Relaxed structures from a DFT study of Ir on Si's site at the Frank partial of interstitial type in Si (Fd-3m)

They can include metastable forms and reference structures, such as a clean host or a free molecule. Learned potentials proposed many of the starting structures, and made any amorphous part.

The defect in the dipole's cell (IrSi623, net moment 1 μB), relaxed in r2SCAN:
624
Lattice="20.0514 -20.3168 -0.0005 20.2121 20.3168 -0.0013 0 0 15.3992" pbc="T T T"
Si 25.358 -12.391 0.02
Si 18.654 -9.759 0.018
Si 14.124 -9.155 0.004
Si 20.903 -9.008 0.037
Si 14.139 -6.765 0.043
Si 32.263 -3.97 0.015
Si 25.587 6.775 0.028
Si 18.803 9.02 0.039
Si 21.053 9.769 0.016
Si 14.338 12.393 0.028
Si 25.376 -10.046 0.056
Si 27.663 -9.518 0.098
Si 27.659 -7.133 0.111
Si 20.933 -6.655 0.074
Si 29.922 -6.549 0.12
Si 23.214 -5.964 0.092
Si 16.374 -5.893 0.066
Si 23.266 -3.588 0.126
Si 16.387 -3.514 0.116
Si 25.561 -2.88 0.148
Si 11.797 -2.811 0.12
Si 18.667 -2.735 0.123
Si 21.056 2.75 0.118
Si 27.988 2.833 0.09
Si 23.342 3.525 0.1
Si 16.457 3.603 0.136
Si 23.349 5.906 0.057
Si 16.501 5.978 0.098
Si 9.776 6.559 0.13
Si 18.782 6.668 0.076
Si 12.042 7.14 0.117
Si 12.039 9.524 0.099
Si 14.327 10.05 0.061
Si 29.934 -4.143 0.156
Si 25.611 -0.464 0.232
Si 18.72 -0.363 0.186
Si 20.999 0.378 0.18
Si 14.168 2.894 0.165
Si 9.754 4.161 0.176
Si 14.172 0.473 0.278
Si 11.907 -0.294 0.428
Si 27.897 0.338 0.373
Si 8.282 -1.337 1.474
Si 31.425 1.372 1.524
Si 5.993 -1.136 1.602
Si 33.717 1.173 1.605
Si 19.649 -19.139 1.731
Si 33.745 -1.095 1.731
Si 5.926 1.126 1.661
Si 3.813 1.956 1.744
Si 37.69 1.979 1.686
Si 22.059 18.354 1.736
Si 17.553 -15.999 1.838
Si 6.381 -4.769 1.841
Si 8.498 -3.632 1.84
Si 35.846 -1.948 1.762
Si 31.219 3.668 1.837
Si 33.339 4.776 1.812
Si 22.12 16.011 1.837
Si 19.907 19.165 1.756
Si 24.111 -16.062 1.872
Si 19.749 -15.208 1.858
Si 26.44 -13.252 1.944
Si 13.099 -13.212 1.86
Si 19.751 -12.875 1.898
Si 15.273 -12.227 1.886
Si 21.986 -12.145 1.92
Si 15.281 -9.869 1.924
Si 10.814 -9.569 1.891
Si 17.509 -9.013 1.945
Si 10.857 -7.19 1.89
Si 33.347 -4.77 1.94
Si 35.634 -4.249 1.885
Si 6.357 4.738 1.9
Si 28.876 7.185 1.859
Si 22.203 9.028 1.943
Si 28.905 9.573 1.878
Si 24.433 9.882 1.919
Si 17.703 12.161 1.919
Si 24.434 12.241 1.886
Si 19.939 12.884 1.899
Si 26.616 13.221 1.865
Si 19.926 15.216 1.857
Si 28.741 -10.441 2.027
Si 22.013 -9.809 1.959
Si 24.289 -9.181 1.983
Si 31.001 -7.49 2.034
Si 24.314 -6.817 2.016
Si 17.527 -6.651 1.985
Si 26.595 -6.199 2.04
Si 12.98 -6.028 1.971
Si 19.791 -5.877 2.002
Si 12.967 -3.592 2.035
Si 19.827 -3.513 2.041
Si 15.229 -2.734 2.047
Si 24.511 2.75 2.027
Si 19.897 3.529 2.039
Si 26.779 3.607 2.001
Si 19.927 5.893 2.002
Si 26.747 6.042 1.958
Si 13.11 6.206 2.045
Si 22.193 6.665 1.979
Si 15.393 6.823 2.021
Si 8.694 7.494 2.04
Si 15.414 9.187 1.988
Si 17.688 9.823 1.96
Si 10.956 10.444 2.027
Si 13.262 13.229 1.966
Si 26.637 -3.792 2.07
Si 28.915 -3.144 2.124
Si 22.119 -2.783 2.053
Si 22.165 -0.406 2.097
Si 17.575 0.423 2.116
Si 24.449 0.353 2.13
Si 17.606 2.799 2.062
Si 10.79 3.155 2.136
Si 13.071 3.798 2.081
Si 15.305 -0.339 2.174
Si 28.845 -0.706 2.4
Si 10.863 0.717 2.43
Si 8.802 -0.064 3.338
Si 30.875 0.07 3.35
Si 5.011 -1.927 3.548
Si 32.542 -1.585 3.642
Si 7.12 1.596 3.585
Si 34.644 1.941 3.59
Si 20.688 -18.344 3.67
Si 2.852 -1.157 3.653
Si 36.833 -1.141 3.688
Si 2.786 1.157 3.659
Si 36.792 1.173 3.662
Si 34.516 4.234 3.75
Si 18.917 18.353 3.697
Si 20.821 -16.004 3.778
Si 23.041 -15.267 3.8
Si 16.469 -15.225 3.77
Si 23.074 -12.952 3.842
Si 16.434 -12.903 3.81
Si 18.646 -12.097 3.827
Si 11.964 -10.234 3.813
Si 9.708 -6.539 3.804
Si 5.174 -4.217 3.756
Si 9.722 -4.147 3.79
Si 32.258 -3.876 3.839
Si 7.438 3.878 3.822
Si 29.981 4.17 3.779
Si 30.001 6.558 3.797
Si 32.137 7.715 3.79
Si 25.591 9.175 3.848
Si 27.755 10.237 3.807
Si 21.052 12.109 3.828
Si 27.79 12.605 3.792
Si 23.265 12.917 3.808
Si 23.218 15.24 3.767
Si 16.645 15.268 3.812
Si 18.86 16.01 3.784
Si 25.355 -12.394 3.87
Si 25.373 -10.05 3.905
Si 18.653 -9.756 3.867
Si 27.659 -9.522 3.948
Si 14.122 -9.163 3.852
Si 20.901 -9.008 3.887
Si 14.139 -6.77 3.891
Si 20.928 -6.657 3.924
Si 23.207 -5.969 3.943
Si 16.374 -5.896 3.914
Si 23.341 3.528 3.947
Si 23.347 5.909 3.907
Si 16.502 5.979 3.949
Si 18.783 6.669 3.925
Si 25.583 6.782 3.88
Si 18.803 9.022 3.888
Si 12.039 9.521 3.949
Si 21.054 9.768 3.866
Si 14.327 10.043 3.917
Si 14.343 12.383 3.89
Si 16.619 12.954 3.85
Si 27.658 -7.138 3.962
Si 29.923 -6.557 3.974
Si 29.942 -4.159 4.016
Si 23.253 -3.592 3.979
Si 16.388 -3.516 3.963
Si 25.54 -2.884 4.002
Si 11.796 -2.812 3.97
Si 18.669 -2.736 3.969
Si 18.725 -0.364 4.027
Si 21.008 0.379 4.016
Si 21.056 2.752 3.965
Si 27.913 2.829 3.956
Si 14.169 2.894 4.015
Si 16.459 3.603 3.985
Si 9.753 4.159 4.026
Si 9.775 6.557 3.98
Si 12.041 7.138 3.966
Si 25.537 -0.461 4.103
Si 14.17 0.473 4.125
Si 27.796 0.309 4.246
Si 11.906 -0.295 4.277
Si 8.275 -1.337 5.323
Si 31.377 1.354 5.33
Si 5.986 -1.135 5.453
Si 5.902 1.126 5.512
Si 33.66 1.162 5.508
Si 19.715 -19.144 5.62
Si 35.835 -1.942 5.616
Si 33.73 -1.1 5.573
Si 3.782 1.952 5.598
Si 37.781 1.985 5.605
Si 22.068 18.349 5.594
Si 19.919 19.161 5.62
Si 24.109 -16.068 5.722
Si 17.558 -15.99 5.691
Si 19.754 -15.203 5.709
Si 13.087 -13.204 5.719
Si 19.754 -12.872 5.749
Si 15.268 -12.228 5.739
Si 10.818 -9.578 5.739
Si 10.859 -7.197 5.737
Si 6.379 -4.773 5.691
Si 35.626 -4.244 5.731
Si 8.494 -3.632 5.69
Si 31.195 3.654 5.686
Si 6.355 4.735 5.749
Si 33.313 4.787 5.684
Si 28.853 7.21 5.734
Si 28.895 9.588 5.739
Si 24.433 12.243 5.738
Si 26.618 13.215 5.716
Si 19.935 15.213 5.713
Si 22.127 16.007 5.69
Si 26.437 -13.256 5.794
Si 21.988 -12.145 5.77
Si 15.277 -9.87 5.775
Si 22.012 -9.809 5.809
Si 24.287 -9.183 5.832
Si 17.505 -9.016 5.795
Si 17.522 -6.654 5.835
Si 12.98 -6.031 5.819
Si 33.332 -4.731 5.768
Si 26.733 6.044 5.814
Si 22.195 6.665 5.832
Si 22.204 9.028 5.795
Si 15.415 9.184 5.843
Si 17.691 9.816 5.814
Si 24.434 9.884 5.773
Si 17.709 12.151 5.777
Si 19.943 12.881 5.752
Si 13.254 13.258 5.806
Si 28.74 -10.445 5.877
Si 31.003 -7.498 5.884
Si 24.31 -6.82 5.865
Si 26.59 -6.203 5.888
Si 19.784 -5.88 5.852
Si 26.627 -3.796 5.918
Si 12.968 -3.594 5.883
Si 19.817 -3.517 5.891
Si 22.105 -2.787 5.905
Si 15.23 -2.735 5.895
Si 24.483 2.749 5.887
Si 17.607 2.798 5.911
Si 19.898 3.53 5.889
Si 26.744 3.606 5.875
Si 13.072 3.798 5.931
Si 19.928 5.895 5.853
Si 13.111 6.205 5.895
Si 15.393 6.821 5.873
Si 8.691 7.492 5.889
Si 10.957 10.439 5.876
Si 28.905 -3.151 5.97
Si 22.128 -0.41 5.955
Si 15.306 -0.339 6.019
Si 17.576 0.422 5.96
Si 24.392 0.352 5.995
Si 10.79 3.154 5.986
Si 28.816 -0.713 6.25
Si 10.865 0.717 6.278
Si 8.804 -0.063 7.182
Si 30.849 0.089 7.194
Si 5.012 -1.927 7.403
Si 7.122 1.597 7.424
Si 32.524 -1.564 7.494
Si 2.853 -1.157 7.513
Si 36.819 -1.134 7.543
Si 2.786 1.156 7.538
Si 36.763 1.181 7.525
Si 34.608 1.944 7.484
Si 20.689 -18.345 7.573
Si 20.826 -16.004 7.629
Si 23.044 -15.267 7.649
Si 16.469 -15.223 7.621
Si 5.175 -4.218 7.608
Si 9.723 -4.148 7.636
Si 29.977 4.165 7.637
Si 34.513 4.241 7.604
Si 27.79 12.605 7.649
Si 23.218 15.241 7.623
Si 18.857 16.014 7.632
Si 18.905 18.358 7.553
Si 23.075 -12.952 7.692
Si 16.433 -12.902 7.661
Si 25.355 -12.395 7.719
Si 18.645 -12.098 7.678
Si 11.963 -10.232 7.669
Si 18.651 -9.757 7.717
Si 14.121 -9.162 7.704
Si 20.899 -9.01 7.737
Si 14.137 -6.77 7.742
Si 9.709 -6.539 7.651
Si 32.252 -3.859 7.688
Si 7.438 3.879 7.67
Si 30.001 6.555 7.651
Si 25.584 6.78 7.744
Si 32.134 7.718 7.652
Si 18.804 9.022 7.743
Si 25.591 9.173 7.702
Si 21.054 9.768 7.719
Si 27.755 10.237 7.673
Si 21.052 12.109 7.682
Si 14.337 12.403 7.732
Si 23.265 12.918 7.661
Si 16.617 12.96 7.699
Si 16.643 15.274 7.658
Si 25.373 -10.052 7.755
Si 27.659 -9.523 7.797
Si 27.656 -7.142 7.809
Si 20.924 -6.659 7.774
Si 29.921 -6.561 7.819
Si 23.202 -5.973 7.792
Si 16.372 -5.897 7.765
Si 23.244 -3.597 7.828
Si 16.385 -3.517 7.814
Si 25.528 -2.892 7.85
Si 11.798 -2.813 7.818
Si 18.664 -2.737 7.821
Si 21.05 2.751 7.82
Si 27.902 2.825 7.815
Si 23.333 3.528 7.811
Si 16.46 3.6 7.835
Si 23.346 5.909 7.763
Si 16.504 5.976 7.799
Si 9.775 6.558 7.83
Si 18.783 6.669 7.778
Si 12.042 7.139 7.816
Si 12.04 9.522 7.799
Si 14.324 10.056 7.763
Si 29.939 -4.167 7.856
Si 25.504 -0.47 7.946
Si 18.709 -0.365 7.88
Si 20.982 0.379 7.872
Si 14.17 2.894 7.864
Si 9.753 4.16 7.876
Si 14.175 0.473 7.974
Si 11.91 -0.295 8.125
Si 27.754 0.299 8.084
Si 8.284 -1.336 9.171
Si 31.366 1.361 9.176
Si 5.996 -1.136 9.302
Si 33.714 -1.069 9.429
Si 5.93 1.126 9.361
Si 33.648 1.197 9.445
Si 3.818 1.956 9.448
Si 22.055 18.354 9.448
Si 19.639 -19.139 9.5
Si 17.56 -15.995 9.539
Si 6.382 -4.769 9.541
Si 8.499 -3.632 9.538
Si 35.816 -1.931 9.474
Si 37.678 1.98 9.51
Si 31.203 3.659 9.54
Si 33.329 4.781 9.546
Si 22.119 16.011 9.542
Si 19.902 19.167 9.478
Si 24.112 -16.062 9.573
Si 19.755 -15.207 9.556
Si 26.441 -13.251 9.644
Si 13.093 -13.207 9.578
Si 19.751 -12.875 9.6
Si 15.27 -12.226 9.59
Si 21.985 -12.148 9.619
Si 15.279 -9.869 9.626
Si 10.815 -9.57 9.59
Si 17.506 -9.015 9.646
Si 10.858 -7.191 9.586
Si 33.335 -4.713 9.615
Si 35.628 -4.235 9.577
Si 6.358 4.739 9.599
Si 28.874 7.183 9.606
Si 22.204 9.028 9.646
Si 28.905 9.571 9.599
Si 24.433 9.883 9.625
Si 17.702 12.164 9.632
Si 24.434 12.242 9.589
Si 19.939 12.886 9.603
Si 26.617 13.221 9.567
Si 19.924 15.218 9.566
Si 28.743 -10.438 9.726
Si 22.009 -9.813 9.659
Si 24.284 -9.188 9.681
Si 31.006 -7.491 9.731
Si 24.304 -6.827 9.714
Si 17.523 -6.653 9.686
Si 26.583 -6.213 9.736
Si 12.98 -6.028 9.67
Si 19.784 -5.881 9.703
Si 12.968 -3.592 9.734
Si 19.817 -3.518 9.743
Si 15.23 -2.734 9.747
Si 24.494 2.745 9.741
Si 19.896 3.528 9.744
Si 19.927 5.892 9.705
Si 26.746 6.033 9.671
Si 13.111 6.205 9.745
Si 22.192 6.665 9.685
Si 15.393 6.823 9.719
Si 8.695 7.497 9.739
Si 15.414 9.186 9.686
Si 17.687 9.825 9.666
Si 10.96 10.445 9.726
Si 13.254 13.271 9.655
Si 26.613 -3.813 9.764
Si 28.888 -3.175 9.802
Si 22.104 -2.789 9.758
Si 22.112 -0.411 9.803
Si 24.368 0.35 9.836
Si 17.575 0.422 9.818
Si 17.605 2.798 9.764
Si 10.791 3.154 9.835
Si 26.769 3.595 9.755
Si 13.072 3.798 9.78
Si 15.306 -0.339 9.873
Si 28.76 -0.756 10.05
Si 10.869 0.716 10.127
Si 8.812 -0.067 11.034
Si 30.787 0.026 10.982
Si 5.018 -1.927 11.248
Si 7.134 1.597 11.279
Si 20.718 -18.342 11.396
Si 32.534 -1.518 11.372
Si 2.862 -1.157 11.356
Si 36.795 -1.107 11.399
Si 2.808 1.156 11.371
Si 36.579 1.202 11.428
Si 18.882 18.366 11.408
Si 20.826 -16 11.48
Si 23.044 -15.262 11.5
Si 16.48 -15.228 11.466
Si 16.434 -12.905 11.511
Si 23.078 -12.946 11.542
Si 18.644 -12.098 11.528
Si 11.966 -10.216 11.515
Si 9.71 -6.538 11.502
Si 5.176 -4.217 11.457
Si 9.724 -4.147 11.487
Si 32.278 -3.835 11.546
Si 7.44 3.881 11.521
Si 30.071 4.131 11.547
Si 34.542 4.208 11.452
Si 30.045 6.531 11.523
Si 32.143 7.743 11.501
Si 27.753 10.242 11.517
Si 21.052 12.111 11.53
Si 27.79 12.609 11.495
Si 23.264 12.919 11.509
Si 23.219 15.241 11.469
Si 16.623 15.3 11.523
Si 18.844 16.022 11.486
Si 25.36 -12.388 11.569
Si 25.379 -10.043 11.605
Si 18.653 -9.757 11.568
Si 27.666 -9.512 11.648
Si 14.126 -9.153 11.554
Si 20.9 -9.011 11.587
Si 14.14 -6.764 11.591
Si 20.923 -6.662 11.625
Si 23.2 -5.978 11.643
Si 16.375 -5.892 11.615
Si 34.355 1.904 11.599
Si 23.348 5.906 11.612
Si 16.502 5.978 11.648
Si 18.782 6.668 11.626
Si 25.585 6.778 11.589
Si 18.803 9.02 11.59
Si 25.592 9.172 11.552
Si 12.04 9.524 11.648
Si 21.052 9.769 11.568
Si 14.326 10.051 11.608
Si 14.338 12.394 11.573
Si 16.61 12.978 11.556
Si 27.668 -7.125 11.659
Si 29.937 -6.542 11.667
Si 29.961 -4.138 11.701
Si 23.242 -3.608 11.681
Si 16.387 -3.513 11.665
Si 25.524 -2.907 11.699
Si 11.798 -2.812 11.67
Si 18.667 -2.735 11.673
Si 18.718 -0.364 11.737
Si 20.996 0.378 11.734
Si 21.054 2.75 11.672
Si 27.98 2.78 11.684
Si 14.168 2.894 11.715
Si 23.338 3.524 11.659
Si 16.458 3.602 11.686
Si 9.755 4.161 11.725
Si 9.777 6.559 11.678
Si 12.043 7.14 11.666
Si 25.465 -0.5 11.773
Si 14.174 0.473 11.827
Si 27.692 0.285 11.885
Si 11.91 -0.295 11.977
Si 30.335 1.351 12.916
Si 8.285 -1.338 13.022
Si 5.996 -1.135 13.151
Si 5.929 1.127 13.21
Ir 32.749 1.27 13.25
Si 19.693 -19.145 13.312
Si 35.733 -1.851 13.316
Si 33.642 -0.887 13.343
Si 3.815 1.957 13.294
Si 37.748 1.968 13.292
Si 22.067 18.348 13.289
Si 19.92 19.163 13.313
Si 24.112 -16.061 13.422
Si 17.561 -16.004 13.389
Si 19.752 -15.203 13.408
Si 13.118 -13.13 13.425
Si 19.755 -12.87 13.449
Si 15.293 -12.192 13.439
Si 10.816 -9.569 13.441
Si 10.86 -7.191 13.438
Si 6.381 -4.769 13.39
Si 35.592 -4.178 13.433
Si 8.498 -3.633 13.389
Si 31.467 3.514 13.362
Si 6.358 4.739 13.449
Si 33.407 4.89 13.365
Si 28.871 7.202 13.433
Si 28.902 9.583 13.439
Si 24.434 12.243 13.437
Si 26.617 13.22 13.415
Si 19.926 15.219 13.41
Si 22.123 16.007 13.388
Si 26.441 -13.251 13.493
Si 21.991 -12.139 13.469
Si 15.294 -9.845 13.476
Si 22.019 -9.802 13.509
Si 24.298 -9.171 13.532
Si 17.517 -9.001 13.496
Si 17.53 -6.643 13.537
Si 12.981 -6.027 13.52
Si 33.325 -4.749 13.46
Si 26.754 6.027 13.508
Si 22.192 6.665 13.532
Si 22.203 9.028 13.494
Si 15.414 9.187 13.536
Si 17.688 9.82 13.511
Si 24.432 9.885 13.472
Si 17.704 12.157 13.473
Si 19.938 12.886 13.45
Si 13.258 13.244 13.497
Si 28.742 -10.439 13.576
Si 31.001 -7.49 13.582
Si 24.327 -6.803 13.563
Si 26.614 -6.175 13.586
Si 19.791 -5.874 13.554
Si 26.671 -3.757 13.614
Si 12.968 -3.592 13.585
Si 19.823 -3.512 13.594
Si 28.969 -3.085 13.643
Si 22.111 -2.785 13.609
Si 15.23 -2.733 13.597
Si 24.508 2.74 13.584
Si 17.605 2.799 13.613
Si 19.896 3.529 13.592
Si 26.78 3.583 13.571
Si 13.071 3.799 13.631
Si 19.927 5.893 13.553
Si 13.11 6.206 13.595
Si 15.392 6.823 13.57
Si 8.695 7.496 13.588
Si 10.958 10.444 13.576
Si 22.144 -0.409 13.666
Si 15.306 -0.338 13.724
Si 24.416 0.342 13.705
Si 17.575 0.422 13.669
Si 10.79 3.155 13.685
Si 28.96 -0.575 13.856
Si 10.867 0.717 13.978
Si 8.81 -0.066 14.885
Si 31.204 0.166 14.871
Si 34.367 1.857 14.894
Si 5.017 -1.927 15.098
Si 36.598 1.194 15.142
Si 7.132 1.597 15.129
Si 20.717 -18.342 15.235
Si 32.584 -1.712 15.227
Si 2.861 -1.157 15.203
Si 36.811 -1.114 15.225
Si 2.808 1.156 15.219
Si 18.895 18.362 15.235
Si 20.825 -16 15.327
Si 23.044 -15.262 15.35
Si 16.459 -15.25 15.317
Si 5.176 -4.217 15.306
Si 9.724 -4.147 15.338
Si 30.099 4.114 15.252
Si 34.521 4.158 15.271
Si 30.042 6.516 15.323
Si 32.138 7.738 15.347
Si 27.789 12.61 15.345
Si 23.219 15.241 15.319
Si 16.627 15.293 15.342
Si 18.847 16.019 15.328
Si 16.428 -12.919 15.357
Si 23.077 -12.948 15.391
Si 18.64 -12.104 15.377
Si 11.963 -10.219 15.37
Si 9.709 -6.538 15.353
Si 7.439 3.881 15.371
Si 25.593 9.171 15.396
Si 27.752 10.244 15.362
Si 21.051 12.11 15.377
Si 23.264 12.919 15.358
Si 16.612 12.972 15.389
